HgAg₄Ge₂O₇ (Cc) by DFT (r2SCAN) -> calculated Eg^dir 0.477 eV
YSc2S3 (P-3m1) by LAK (remark: doubtful: it includes the strain energy of another functional's geometry) -> formation enthalpy -2.05 eV atom⁻¹
Nb4Pd3 (P6/mmm) by r2SCAN+D3(BJ)-ATM -> formation enthalpy -0.21 eV atom⁻¹
PF₃ (Ama2) by rev-vdW-DF2 (remark: doubtful) -> hole conductivity effective mass (directional harmonic mean) 6.168 mₑ
magnetite (Fe3O4) (Fd-3m), +2% uniaxial strain along [110] by hybrid DFT (HSE06) -> calculated VBM–CBM gap 0.00 eV
GaNi₂Sc (Cmcm) by hybrid DFT (HSE06) -> electronic DOS in a window of about ±0.2 eV centered on the Fermi energy 0.460 states/eV per atom
TaAlO₄ (P1), with the lattice vectors of GaTaO₄ by v2-sregTM -> calculated VBM–CBM gap 3.12 eV
Ti₂VTaSe₈ (P1̄), with the lattice vectors of TaVSn₂Se₈ by r2SCAN+rVV10 -> net spin moment 0.17 Bohr magnetons per atom
MoWCoNi2Si4 (C2), at 4 GPa by BEEF-vdW -> calculated VBM–CBM gap 0.00 eV
Sc8Ru2ZnCd (I4/mmm), on the lattice of Sc8Ru2ZnCu by DFT (PBEsol) (remark: doubtful) -> electronic DOS in a window of about ±0.4 eV centered on the Fermi energy 1.105 states/eV per atom, max. atomic spin moment ms 0.206 Bohr magnetons
ordered Sc₀.₂In₀.₆Al₀.₂N (R3m) by HISS -> CBM effective mass 0.24 mₑ
AlZnRhIr (P4₂22) by rev-vdW-DF2 (remark: doubtful) -> electronic DOS in a window of about ±0.4 eV centered on the Fermi energy 0.326 states/eV per atom
Mg₄YLaCa₂Si₄ (C2/m) by DFT (PBEsol) -> mean atomic volume 21.8 Å^3/atom
OsTlBr6 (R-3m), +1.5% uniaxial strain along [11-20] by r2SCANh -> max. atomic spin moment ms 2.100 Bohr magnetons
NbLuN₂ (P6₃/mmc) by PET-OMAD-S (machine-learned potential) -> modulus of rigidity (Hill average) 168.3 GPa, VRH Young's modulus 404.1 GPa, C11 442.4 GPa, C12 131.6 GPa, C13 98.65 GPa, C33 480.3 GPa
GaFeInF₆ (C2) by AM05 -> max. atomic spin moment ms 3.633 Bohr magnetons